Pt(111), with a quarter layer of O in fcc hollows (2×2), C atom (in C9H15Pt; bonded to 3 H and Pt; 5.1 Å above the adsorbate-free surface's top heavy atom) of the adsorbed product of the step Pt(MeCp)Me3 → C9H15Pt* + H* (Pt(MeCp)Me3 dissociates at a C-H bond of the ring's methyl), coverage 0.94 per nm²; r2SCAN on r2SCAN+rVV10 geometries (remark: the program warned about the relaxation's electronic state; the product may have lower forms; a charge-transfer final state, so the main line may lie higher); net Bader charge of the core-ionized carbon atom, core-hole charge included -1.04 e; gain in QTAIM electron population of the adsorbate due to the core hole (exaggerates the charge transfer) 0.83
pristine tungsten (110) substrate, C atom (bonded to O and Co, and to 3 W of the surface; one of 2 alike) of intact adsorbed CoCp(CO)2, adsorbed at an areal density of 0.88/nm²; r2SCAN on r2SCAN+rVV10 geometries (remark: at best metastable, as a reacted form is lower); Q_Bader of C (ground state) -0.26 e; net Bader charge of the core-ionized carbon atom, core-hole charge included -0.77 e; gain in QTAIM electron population of the adsorbate due to the core hole (exaggerates the charge transfer) 1.06
bare TiO2 anatase (101) surface, C atom (bonded to 3 H and Si; one of 3 alike) of intact adsorbed SiMe3Cl, adsorbed at an areal density of 0.86/nm²; r2SCAN on r2SCAN+rVV10 geometries (remark: at best metastable, as a reacted form is lower); Q_Bader of C (ground state) -0.73 e; net Bader charge of the core-ionized carbon atom, core-hole charge included -1.40 e; gain in QTAIM electron population of the adsorbate due to the core hole (exaggerates the charge transfer) 0.07; range (max − min) of C 1s shifts over like atoms in the initial-state approximation 0.28 eV
pristine titanium (0001) substrate, C atom (in C4H10NSi; bonded to 2 H and Si, and to 2 Ti of the surface) of reacted SiMe2(NMe2)2 (split into C4H10NSi (on Ti), 2 × H (on Ti) and C2H6N (on Ti)), adsorbed at an areal density of 0.84/nm²; r2SCAN on r2SCAN+rVV10 geometries (remark: other products may be lower); Q_Bader of C (ground state) -1.35 e; net Bader charge of the core-ionized carbon atom, core-hole charge included -1.64 e; gain in QTAIM electron population of the adsorbate due to the core hole (exaggerates the charge transfer) 0.78
m-HfO2, In-on-Hf substitution adjacent to a C-on-O substitution, charge +3, on the O site with 3 Hf at 2.04 to 2.14 Å, atom: C with 3 O at 1.40 to 1.45 Å, 1 In at 2.15 Å and 2 Hf at 2.77 to 2.82 Å, part of the defect; r2SCAN meta-GGA; QTAIM atomic charge of C in the ground state 1.27 e
bare, unpassivated (110) GaAs, C atom (bonded to 3 F and C; C-F 1.34 to 1.35 Å, C-C 1.53 Å) of intact adsorbed hexafluoroacetylacetone (enol), adsorbed at an areal density of 0.74/nm²; r2SCAN on r2SCAN+rVV10 geometries; Q_Bader of C (ground state) 1.85 e; net Bader charge of the core-ionized carbon atom, core-hole charge included 0.87 e; gain in QTAIM electron population of the adsorbate due to the core hole (exaggerates the charge transfer) 0.21
α-cristobalite SiO2(101) with 2.4 OSiMe3 and 2.4 OH per nm², C atom (in a molecule with no bond to the surface; bonded to 3 H and S) of intact adsorbed MeSO3H, coverage 0.61 per nm²; r2SCAN on r2SCAN+rVV10 geometries (remark: one of several forms of this termination); Q_Bader of C (ground state) -0.22 e; net Bader charge of the core-ionized carbon atom, core-hole charge included -1.19 e; gain in QTAIM electron population of the adsorbate due to the core hole (exaggerates the charge transfer) 0.08
pristine tantalum (110) substrate, C atom (bonded to H, N and C, and to Ta of the surface; C-N 1.40 Å, C-C 1.43 Å, C-surface Ta 2.27 Å) of intact adsorbed pyridine, adsorbed at an areal density of 0.81/nm²; r2SCAN on r2SCAN+rVV10 geometries; Q_Bader of C (ground state) 0.19 e; net Bader charge of the core-ionized carbon atom, core-hole charge included -0.89 e; gain in QTAIM electron population of the adsorbate due to the core hole (exaggerates the charge transfer) 0.82
hydroxylated monoclinic ZrO2(-111), with 4.5 bridging OH per nm², C atom (bonded to 2 H and 2 C) of intact adsorbed Si(nPr)(OMe)3, coverage 0.75 per nm²; r2SCAN on r2SCAN+rVV10 geometries (remark: a bond of the surface opens); Q_Bader of C (ground state) 0.07 e; net Bader charge of the core-ionized carbon atom, core-hole charge included -1.06 e; gain in QTAIM electron population of the adsorbate due to the core hole (exaggerates the charge transfer) 0.11
O(2×1)/Mo(110) with threefold-hollow adsorption at θ_O = 0.5, C atom (bonded to 2 H, O and C; C-O 1.44 Å, C-C 1.51 Å; one of 2 alike) of intact adsorbed Si(OEt)4, adsorbed at an areal density of 0.89/nm²; r2SCAN on r2SCAN+rVV10 geometries (remark: at best metastable, as a reacted form is lower; the hole is probably overscreened in this small cell); net Bader charge of the core-ionized carbon atom, core-hole charge included -0.59 e; gain in QTAIM electron population of the adsorbate due to the core hole (exaggerates the charge transfer) 0.28
hydroxylated wurtzite ZnO(0001) surface with 5.6 OH per nm² in bridge sites, C atom (in C4H10Al; bonded to 2 H, C and Al; C-C 1.54 Å, C-Al 2.07 Å) of reacted AlEt3 (split into C4H10Al (on O) and C2H5 (on Zn)), adsorbed at an areal density of 0.92/nm²; r2SCAN on r2SCAN+rVV10 geometries (remark: the slab has an unscreened polarization field; other products may be lower); Q_Bader of C (ground state) -0.67 e; net Bader charge of the core-ionized carbon atom, core-hole charge included -1.31 e; gain in QTAIM electron population of the adsorbate due to the core hole (exaggerates the charge transfer) 0.21
fully H-terminated diamond(111), one H per top-layer C, surface C atom (bonded to 3 C, and to O of the adsorbate; level with the adsorbate-free surface's top heavy atom) beside reacted atomic O (turned into OH (with H from the slab, on C)), adsorbed at an areal density of 1.14/nm²; r2SCAN on r2SCAN+rVV10 geometries (remark: other products may be lower); Q_Bader of C (ground state) 0.48 e; net Bader charge of the core-ionized carbon atom, core-hole charge included -0.54 e
fluorinated bixbyite Y2O3(111) surface (3.1 bridging F/nm²), C atom (in C5HF6O2; bonded to O and 2 C; one of 2 alike) of reacted hexafluoroacetylacetone (enol) (split into C5HF6O2 (on Y) and H (on O)), adsorbed at an areal density of 0.52/nm²; r2SCAN on r2SCAN+rVV10 geometries (remark: other products may be lower); Q_Bader of C (ground state) 0.74 e
adsorbate-free (111) surface of CoSi2 with Si/Co/Si as its top three atomic layers, C atom (bonded to 2 H, N and C) of intact adsorbed HNEtMe, adsorbed at an areal density of 0.91/nm²; r2SCAN on r2SCAN+rVV10 geometries; Q_Bader of C (ground state) 0.30 e; net Bader charge of the core-ionized carbon atom, core-hole charge included -0.80 e; gain in QTAIM electron population of the adsorbate due to the core hole (exaggerates the charge transfer) 0.30
an extra C atom in amorphous Ta4N, in one cell, at the highest saddle of the easiest endless path, with nearby atoms Ta 2.01, Ta 2.02, Ta 2.11, Ta 2.20 Å away; r2SCAN meta-GGA (remark: a learned potential made the glass); net Bader charge of the carbon atom -1.70 e; approximate partial molar volume of carbon (per atom) 8.4 Å³; maximum host-atom displacement d_max (found for tantalum) 0.50 Å
clean p(2×2)-reconstructed Si0.5Ge0.5(100) surface with asymmetric dimers, C atom (in CH3AlCl; bonded to 3 H and Al) of reacted AlMe2Cl (split into CH3AlCl (on Ge and Si) and CH3 (on Si)), adsorbed at an areal density of 0.82/nm²; r2SCAN on r2SCAN+rVV10 geometries (remark: one random arrangement of the alloy; other products may be lower); Q_Bader of C (ground state) -0.81 e; net Bader charge of the core-ionized carbon atom, core-hole charge included -1.44 e; gain in QTAIM electron population of the adsorbate due to the core hole (exaggerates the charge transfer) 0.36
NH2/NH-terminated a-Si3N4 (4.3 NH2 nm⁻², 4.3 NH nm⁻²), C atom (in a molecule with no bond to the surface; bonded to 3 H and N; one of 4 alike) of intact adsorbed SiMe2(NMe2)2, adsorbed at an areal density of 0.86/nm²; r2SCAN on r2SCAN+rVV10 geometries (remark: one small patch, and a learned potential made the glass; the surface is metastable, as it has a lower form); Q_Bader of C (ground state) 0.32 e; net Bader charge of the core-ionized carbon atom, core-hole charge included -0.78 e; gain in QTAIM electron population of the adsorbate due to the core hole (exaggerates the charge transfer) 0.08; range (max − min) of C 1s shifts over like atoms in the initial-state approximation 0.31 eV
bare, unpassivated (10-10) GaN, C atom (in C2H7Si; bonded to 3 H and Si; one of 2 alike) of reacted SiHMe3 (split into C2H7Si (on N) and CH3 (on Ga)), adsorbed at an areal density of 1.01/nm²; r2SCAN on r2SCAN+rVV10 geometries (remark: other products may be lower); Q_Bader of C (ground state) -0.83 e; net Bader charge of the core-ionized carbon atom, core-hole charge included -1.44 e; gain in QTAIM electron population of the adsorbate due to the core hole (exaggerates the charge transfer) 0.19; range (max − min) of C 1s shifts over like atoms in the initial-state approximation 0.07 eV
pristine copper (111) substrate, C atom (bonded to O and Co; one of 2 alike) of intact adsorbed Co2(CO)8, adsorbed at an areal density of 1.14/nm²; r2SCAN on r2SCAN+rVV10 geometries (remark: at best metastable, as a reacted form is lower); Q_Bader of C (ground state) 1.07 e
hydroxylated hexagonal La2O3(0001), with 10.0 OH per nm², C atom (in C2H6In; bonded to 3 H and In; one of 2 alike) of the adsorbed product of the step O-H* + InMe3 → O-InMe2* + CH4, coverage 0.83 per nm²; r2SCAN on r2SCAN+rVV10 geometries (remark: one of several forms of this termination; the surface is metastable, as it has a lower form; the product may have lower forms); Q_Bader of C (ground state) -0.37 e; range (max − min) of C 1s shifts over like atoms in the initial-state approximation 0.09 eV
amorphous Al2O3 with 7.2 OH per nm², C atom (in a molecule with no bond to the surface; bonded to H, 2 C and Ru; one of 5 alike) of intact adsorbed (2,4-dimethylpentadienyl)(ethylcyclopentadienyl)ruthenium, coverage 0.90 per nm²; r2SCAN on r2SCAN+rVV10 geometries (remark: one small patch, and a learned potential made the glass; the surface is metastable, as it has a lower form); Q_Bader of C (ground state) -0.14 e; net Bader charge of the core-ionized carbon atom, core-hole charge included -1.19 e; gain in QTAIM electron population of the adsorbate due to the core hole (exaggerates the charge transfer) 0.07; range (max − min) of C 1s shifts over like atoms in the initial-state approximation 0.21 eV
bare MgO(100), C atom (bonded to 2 H, C and Ga; one of 3 alike) of intact adsorbed GaEt3, coverage 0.71 per nm²; r2SCAN on r2SCAN+rVV10 geometries; Q_Bader of C (ground state) -0.31 e; net Bader charge of the core-ionized carbon atom, core-hole charge included -1.18 e; gain in QTAIM electron population of the adsorbate due to the core hole (exaggerates the charge transfer) 0.14
pristine NiSi(010) in the Pnma setting with b as the smallest lattice parameter, C atom (bonded to N and 3 C) of intact adsorbed Ta(NtBu)(NEt2)3, adsorbed at an areal density of 0.44/nm²; r2SCAN on r2SCAN+rVV10 geometries (remark: the thin slab distorts; the surface is metastable, as it has a lower form; the hole is probably overscreened in this small cell; a charge-transfer final state, so the main line may lie higher); net Bader charge of the core-ionized carbon atom, core-hole charge included -0.64 e; gain in QTAIM electron population of the adsorbate due to the core hole (exaggerates the charge transfer) 0.48
pristine iridium (111) substrate, C atom (bonded to 3 H and C) of intact adsorbed (1,3-cyclohexadiene)(methylcyclopentadienyl)iridium, adsorbed at an areal density of 0.98/nm²; r2SCAN on r2SCAN+rVV10 geometries (remark: partly dissociated, with a bond stretched by over 18%); Q_Bader of C (ground state) -0.02 e